According to TASK, an As vacancy near the interface of pseudomorphic Al0.25Ga0.75As on GaAs(001) (6.4 Å into the GaAs from interface 1, at a site bonded to 4 Ga) (remark: one site in one model; the same calculation in HSE06 missed its lab check) has a transition level above valence band of GaAs (+1/-1) of 0.63 eV.
At the HSE06 on r2SCAN+rVV10 geometries level, a TiO₂/SnO₂ superlattice (rutile phase, (100) stacking) (fully relaxed P2/m cell, repeat of 7 + 1 cation layers) (remark: not checked against measurements; the rutile cell can't hold a distortion that may lower it) shows a calculated band gap of 3.4 eV.
At the HSE06 (partly with r2SCAN force constants) + T-matrix and Boltzmann transport level, the point defect Be_Ga in β-Ga₂O₃ (tetrahedral Ga position, defect charge +1, defect conc. 1E20/cm³, carrier–phonon scattering omitted, directional avg.) (remark: the same calculation in r2SCAN missed its lab check on dopants that give free carriers; the defect's scattering is probably a little low) shows a lattice thermal conductivity at 300 K (free paths limited by boundaries to 20 nm) of 4.73 W/(m K), a lattice thermal conductivity at 300 K (free paths limited by boundaries to 100 nm) of 7.08 W/(m K) and a lattice thermal conductivity at 300 K (free paths limited by boundaries to 1000 nm) of 10.4 W/(m K).
According to ωB97M-V//ωB97X-D3(BJ), the gas-phase abstraction Ru(CH2CHCHCH2)(PhEt) + Br → Ru(cyclo[C(CHCH₃)CHCHCHCHCH])(CH₂CHCHCH₂) + HBr (PhEt: ethylbenzene) has a Eckart tunneling factor at the highest transition state (100 °C) of 1, a Eckart tunneling factor at the highest transition state (200 °C) of 1, a Eckart tunneling factor at the highest transition state (300 °C) of 1 and a Eckart tunneling factor at the highest transition state (400 °C) of 1.
According to HSE06 on r2SCAN geometries, an O atom (bonded to 1 In and 2 Ga; 3.78 Å from the defect) at an O vacancy holding two H (charge +2; as one H on metal and a hydroxyl; the missing O was bonded to 3 Ga; nearest metals Ga at 2.0 Å, Ga at 2.1 Å, Ga at 2.3 Å, Ga at 2.8 Å and Ga at 3.1 Å) in amorphous In-Ga-O with In:Ga = 1:2 (remark: such values missed their lab check; a learned potential made the glass) has a quadrupole coupling C_Q of ¹⁷O of 4.48 MHz.
According to ωB97X-D3(BJ), the product complex of the gas-phase ligand exchange IrF6 + Ga(CH3)3 → Ir(CH3)F5 + Ga(CH3)2F (quartet) has a Ir-F distance (bond that the reaction breaks) of 4.04 Å, a Ir-F Mayer bond order (bond that the reaction breaks) of 0.00, a Ga-C distance (bond that the reaction breaks) of 4.82 Å, a Ga-C Mayer bond order (bond that the reaction breaks) of 0.00, a Ir-C distance (bond that the reaction forms) of 2.02 Å and a Ir-C Mayer bond order (bond that the reaction forms) of 1.01.
At the TASK level, an In vacancy near the interface of Al2O3 on cation-terminated In0.5Ga0.5As(001) (6.4 Å into the In0.5Ga0.5As from interface 2, the lower cation-terminated (001) face of In0.5Ga0.5As against Al2O3, at a site bonded to 4 As) (remark: one site in one model; the defect moves or rebonds away from this site; the same calculation in HSE06 missed its lab check) shows an effective correlation energy U (charge +2) of -1.00 eV, an effective correlation energy U (charge +1) of 1.21 eV, an effective correlation energy U (charge 0) of -0.76 eV and an effective correlation energy U (charge -1) of 0.42 eV.
At the LAK on r2SCAN geometries level, an O atom (bonded to 2 In and 1 Ga; 3.49 Å from the defect) at interstitial H (charge +1; as a hydroxyl; nearest metals Ga at 2.5 Å, In at 2.6 Å, In at 2.7 Å, In at 2.8 Å and In at 2.8 Å) in amorphous In-Ga-Zn-O (In:Ga:Zn = 3:2:1) (remark: such values missed their lab check; a learned potential made the glass) shows a quadrupole coupling C_Q of ¹⁷O of 4.41 MHz.
According to HSE06 (relaxed in HSE06) + transition-state theory with r2SCAN prefactors, oxygen vacancy (V_O) in amorphous InGaZnO₄ quenched at 270 K/ps (N = 168 atoms, sample 2) (remark: a learned potential made the glass; not checked against measurements; corrected for the glass's own relaxation) has a log10 of the diffusivity's Arrhenius prefactor in cm²/s (charge +2, 100 to 400 °C) of 1.2.
According to r²SCAN, a Zn atom (bonded to 4 O at 1.94 to 2.03 Å) in amorphous Ga-Zn-O with Ga:Zn = 1:5 (non-defective cell, melt-quench realization 6) (remark: such values missed their lab check; a learned potential made the glass) has a quadrupole coupling C_Q of ⁶⁷Zn of -16.5 MHz and a field-gradient asymmetry η of 0.52.
At the BEEF-vdW on rev-vdW-DF2 geometries level, an ordered monolayer of the amine C8H19N (R-NH2 → RNH2*, R = octyl) on clean monoclinic ZrO₂(001) (grafting density 3.73 molecules/nm², 1 per simulation cell) (remark: not checked against measurements; the surface may rebuild to a lower form) shows a reaction energy per molecule (from the uncoated surface and the gas, negative if favourable) of -1.54 eV.
At the r2SCAN+rVV10 level, a ferroelectric o-phase (Pca21) Hf₀.₅Zr₀.₅O₂ (001) layer between two grounded N-terminated HfN (111) contacts (8-cation-layer ordered-alloy film, NaCl-type HfN coherently strained to it, single domain, atomically abrupt interfaces, cubic fluorite as the polarization reference) (remark: not checked against measurements; the electrode is strained by up to 5.3%; an electrode reconstructed) shows an out-of-plane polarization in the film's middle as a share of the bulk's of 89 %.
According to HSE06, the Zr_Hf–S_O pair in baddeleyite-type HfO₂ (charge +1, spin 1/2, on the O site with 3 Hf at a mean 2.08 Å, about C1 symmetry, nucleus: O with 3 Hf at 2.08 to 2.14 Å, 2.58 Å from the atom with the most spin) (remark: this charge is never the stable one) has a principal ¹⁷O hyperfine value (smallest in size) of -1.31 MHz, a principal ¹⁷O hyperfine value (middle in size) of -1.53 MHz, a principal ¹⁷O hyperfine value (largest in size) of -14.9 MHz and a core-polarization part of the isotropic ¹⁷O hyperfine coupling of 3.50 MHz.
According to r²SCAN, Li impurity in OsAl in Pm3̄m, #221 (chemical potentials bounded by the elemental phases or spontaneous vacancy formation, competing compounds not considered) (remark: this method missed its lab check; this route is in doubt) has an equilibrium activation energy of diffusion by Os vacancies, from its most stable site (Os-rich) of 4.11 eV, an equilibrium activation energy of diffusion by Al vacancies, from its most stable site (Os-rich) of 6.48 eV, an equilibrium activation energy of diffusion by Os vacancies, from its most stable site (Al-rich) of 3.22 eV and an equilibrium activation energy of diffusion by Al vacancies, from its most stable site (Al-rich) of 9.14 eV.
According to rev-vdW-DF2 on r2SCAN+rVV10 geometries, the reaction Si-O + HCl → Si-Cl + H-O of one molecule with one Si-O bond in amorphous SiOCN network in which 11% of the atoms are hydrogen (simulation cell Si₄₀O₄₀N₁₈C₁₀H₁₄) (via the lowest-energy TS located among the bonds studied) (remark: barely checked against measurements; the glass is a bond-switching model; probably about 0.2 eV too low, to judge by coupled cluster on molecules) has an activation barrier (from the molecule's lowest state beside the bond) of 0.92 eV.
According to PBEsol, a single Mn adatom on Mg(0001) (remark: the same calculation in r2SCAN+rVV10 missed its lab check on metal adatoms) has an adsorption energy from the free atom (negative if bound) of -1.751 eV.
At the r²SCAN level, Ni₃Al in Pm3̄m, #221 (L1₂ structure, shear on (111) along [11̄0], all other stresses relaxed) shows a true shear stress (at 15.8% shear strain) of 6.72 GPa and a true shear stress (at 17.5% shear strain) of 6.30 GPa.
According to LAK on r2SCAN geometries, an In atom (bonded to 5 O; 2.76 Å from the defect) at an O vacancy holding one H (charge +1; as H on metal; the missing O was bonded to 1 In and 2 Ga; nearest metals Ga at 1.9 Å, Ga at 2.2 Å, In at 2.8 Å, In at 3.4 Å and In at 3.5 Å) in amorphous In-Ga-Zn-O (In:Ga:Zn = 3:1:1) (remark: such values missed their lab check, which had only other elements; a learned potential made the glass) has a quadrupole coupling C_Q of ¹¹⁵In of 284 MHz.
According to ωB97X-D3(BJ), the product-side complex on the gas-phase ligand-exchange pathway from RuCl₄ + Al(C₂H₅)₃ to Ru(C₂H₅)Cl₃ + Al(C₂H₅)₂Cl (multiplicity = 1) (remark: a ground state's spin is unsure) has an entropy at 298 K and 1 bar relative to the separated reactants of -202.8 J/(mol K).
According to HSE06 on r2SCAN geometries, an O atom (bonded to 3 In at 2.06 to 2.10 Å) in amorphous In-Ga-O with In:Ga = 2:1 (non-defective cell, melt-quench realization 6) (remark: such values missed their lab check; a learned potential made the glass) has a quadrupole coupling C_Q of ¹⁷O of 5.34 MHz.
At the HSE06-D3(BJ)//r2SCAN+rVV10 level, the etch step (*O)SiF3 + HCl(g) → *OH + SiClF3(g) (HCl breaking the last Si-O back bond; once the site has reacted with 2 HF; the site also has a dative bond to *NH2) on non-crystalline Si₂N₂O with functional groups at areal densities of 1.7 nm⁻² (NH₂), 3.4 nm⁻² (OH) and 3.4 nm⁻² (NH) (at the Si (initially F 1.64/1.64/1.67 Å, N 1.75 Å, O 1.77 Å) where the 1.77 Å bond breaks, 1.18 nm² cell area) (remark: not checked against measurements; one patch of a glass that a learned potential made; one site of one small amorphous model; the reference surface relaxed to a lower form; the surface is metastable, as it has a lower form) shows a reaction energy (from the separated reactants to the separated products, at the best site found) of 0.18 eV.
According to PBEsol on HSE06 geometries, interstitial H (charge +1; 3.2 Å into the amorphous In3GaZn2O8 from the interface; nearest its centre are H at 0.0 Å, O at 1.0 Å and O at 1.6 Å) in a stack of amorphous In₃GaZn₂O₈ with an amorphous HfO₂ overlayer (remark: atoms' shifts narrowly missed their lab check; one small model of the interface) has an initial-state O 1s binding-energy shift caused by the defect (one atom 1.0 Å from the defect's centre) of 1.13 eV, an initial-state O 1s binding-energy shift caused by the defect (one atom 1.6 Å from the defect's centre) of 0.41 eV, an initial-state Zn 2p binding-energy shift caused by the defect (one atom 2.2 Å from the defect's centre) of 0.45 eV, an initial-state In 3d binding-energy shift caused by the defect (one atom 2.4 Å from the defect's centre) of 0.41 eV, an initial-state O 1s binding-energy shift caused by the defect (one atom 2.6 Å from the defect's centre) of 0.18 eV and an initial-state Ga 2p binding-energy shift caused by the defect (one atom 2.7 Å from the defect's centre) of 0.23 eV.
At the r2SCAN+rVV10 with HSE06 band edges level, the point defect Ni_Mg in ordered Mg₀.₅Zn₀.₅Se in P4̄m2, #115 (ordered alloy, at the chemical-potential limit that minimizes the defect formation energy, μ_Ni = 0 eV and μ_Mg = -2.2 eV referenced to the elements) (remark: the defect may not keep this charge in a larger cell; not checked against measurements) shows a formation energy with Fermi level at valence band top (charge +2) of 0.66 eV.
According to rev-vdW-DF2, the reaction CoCp(CO)2* → Co(cyclo[CCHCHCHCH])(CO)2* + H* on Co/Si-terminated CoSi2(110) (remark: this method puts whole depositions too far uphill) has a reaction energy (each species adsorbed separately) of -0.49 eV.